First-principles data

## Li<sub>2</sub>BeZnGa<sub>2</sub>As<sub>4</sub>(201) surface (space group #115)
r2SCAN+rVV10 results
specific surface energy: 0.84 J/m²

## Bi<sub>12</sub>CdO<sub>20</sub> (space group #197)
r2SCAN results
density ρ: 9.31 g/cc
formation energy with respect to competing phases: 59 meV per atom
cohesion energy: 3.78 eV atom⁻¹
total density of states (TDOS) at E<sub>F</sub>: 0.56 per eV per atom

## chalcopyrite cadmium silicon arsenide
the study of doping limits (r2SCAN, against HSE06's band edges) results
E<sub>F</sub> − E<sub>V</sub> at the p-type doping limit: -0.35 eV
E<sub>C</sub> − E<sub>F</sub> at the n-type doping limit: 0.03 eV

## Ac<sub>4</sub>TeS<sub>5</sub> (space group #9)
r2SCAN+rVV10 results
E<sub>form</sub>: -2.38 eV atom⁻¹

## In4GaO6(PO4) (space group P-1)
r2SCAN results
density ρ: 5.84 g/cc
formation energy with respect to competing phases: 52 meV per atom
cohesion energy: 4.75 eV atom⁻¹

## Ag2HgCl4 (space group Fd-3m)
r2SCAN+rVV10 results
calculated electronic band gap: 1.16 eV

## Au<sub>7</sub>Hg (space group #187)
r2SCAN results
shear elastic modulus: 17 GPa
Young's modulus of elasticity: 48 GPa

## Bi<sub>4</sub>V<sub>2</sub>O<sub>11</sub> (space group #14)
HSE06 results
calculated electronic band gap: 3.55 eV